Calculated properties

We ran r2SCAN+SOC on boron at the carbon position (BC) (next to 6 Ti) in Mo2Ti2C3 (R-3m) (1 of 12 replaced) and found that its DOS within ~0.4 eV of EF is 0.312 states/eV per atom. When neutral antisite silver on the platinum sublattice (AgPt) (site 2 of 3) in Zn4AgPt5 (P4/mmm) (cell size N_atoms = 40) is calculated with SOGGA, the DOS within ~0.4 eV of EF is 0.270 states/eV per atom. When cesium at the barium position (CsBa) (site 2 of 2) in Ba6NO3F2 (C2/m) (1 of 18 replaced) is calculated with PBEsol, the DOS within ~0.4 eV of EF is 0.160 states/eV per atom. We ran PBEsol on antimony at the tellurium position (SbTe) in MnPd2Te4 (I41/amd) (1 of 16 replaced) and found that its DOS within ~0.4 eV of EF is 0.640 states/eV per atom, its spin polarization around the Fermi energy is -12.66 %, its total spin moment per cell is 10.23 μB and its highest spin moment of any atom is 3.048 μB. When a neutral missing tellurium atom (VTe) (site 3 of 6) in PtZrHfTe6 (P3m1) (cell size N_atoms = 36) is calculated with optB86b-vdW (remark: doubtful: the average over energy may be far from the value at the Fermi level itself, and can even change the other way), the DOS within ~0.4 eV of EF is 0.396 states/eV per atom. We ran AM05 on neutral interstitial silicon (Si_i) in Al3AuY3Si2 (P31m) (cell size N_atoms = 27) and found that its DOS within ~0.4 eV of EF is 0.423 states/eV per atom. When In3B2P2As3 (Cm) is calculated with PBEsol (remark: doubtful: it relaxed to a cell whose proportions differ from the given one's by over 8%), the DOS within ~0.4 eV of EF is 0.099 states/eV per atom. We ran r2SCAN on tungsten at the scandium position (WSc) in In2Sc2Y2O (I4/mmm) (10% W substitution) (remark: doubtful: the average over energy may be far from the value at the Fermi level itself, and can even change the other way) and found that its DOS within ~0.4 eV of EF is 0.468 states/eV per atom. When a neutral missing zirconium atom (VZr) (14-fold site) in Zr6MgN (P-1) (cell size N_atoms = 24) is calculated with HSE06, the DOS within ~0.4 eV of EF is 0.697 states/eV per atom. We ran GAM on phosphorus at the oxygen position (PO) in Cu2Ti4O (Fd-3m) (1 of 4 replaced) and found that its DOS within ~0.4 eV of EF is 1.026 states/eV per atom, its spin polarization around the Fermi energy is -2.58 %, its total spin moment per cell is 3.906 μB and its highest spin moment of any atom is 0.239 μB. When Zr4GaC2 (Cmcm) is calculated with MS-PBEl, the DOS within ~0.4 eV of EF is 0.490 states/eV per atom. When copper at the chromium position (CuCr) in IrCr2 (Fd-3m) (1 of 16 replaced) is calculated with vdW-DF-cx, the DOS within ~0.4 eV of EF is 0.850 states/eV per atom. We ran r2SCAN on ZnZr2Si (C2) and found that its DOS within ~0.4 eV of EF is 0.595 states/eV per atom. We ran PBEsol on neutral antisite magnesium on the iridium sublattice (MgIr) in IrMgO4 (P21/c) (cell size N_atoms = 24) and found that its DOS within ~0.4 eV of EF is 0.639 states/eV per atom. We ran r2SCAN on MnGa (R-3m) and found that its DOS within ~0.4 eV of EF is 0.583 states/eV per atom, its spin polarization around the Fermi energy is -36.26 % and its highest spin moment of any atom is 3.364 μB. We ran rVV10 on RuRhAl12 (Amm2) and found that its DOS within ~0.4 eV of EF is 0.331 states/eV per atom.